DFT results

C6I2F4 (P2_1/c) / r2SCAN+rVV10 / V_zz(I) 126 ×10²¹ V/m² / EFG asymmetry parameter η at the I site 0.15 / I quadrupolar coupling constant C_Q (absolute value) 2098 MHz / position of the highest-frequency peak in the iodine NQR spectrum 627 MHz
gadolinium oxide GdO2 (C2/m) / DFT (r2SCAN) / V_zz(Gd) 4.76 ×10²¹ V/m² / EFG asymmetry parameter η at the Gd site 0.48 / Gd quadrupolar coupling constant C_Q (absolute value) 146 MHz / position of the highest-frequency peak in the gadolinium NQR spectrum 75.9 MHz
sodium actinium tantalum oxide NaAc2TaO6 (P2_1/c) / DFT (r2SCAN) / V_zz(Na) -0.26 ×10²¹ V/m² / EFG asymmetry parameter η at the Na site 0.81 / Na quadrupolar coupling constant C_Q (absolute value) 0.652 MHz / position of the highest-frequency peak in the sodium NQR spectrum 0.360 MHz / V_zz(Ac) -24.9 ×10²¹ V/m² / EFG asymmetry parameter η at the Ac site 0.13
Ag2KSbBr8 (P-1) / r2SCAN+rVV10 / V_zz(Sb) -3.14 ×10²¹ V/m² / EFG asymmetry parameter η at the Sb site 0.43 / Sb quadrupolar coupling constant C_Q (absolute value) 41.2 MHz / position of the highest-frequency peak in the antimony NQR spectrum 12.0 MHz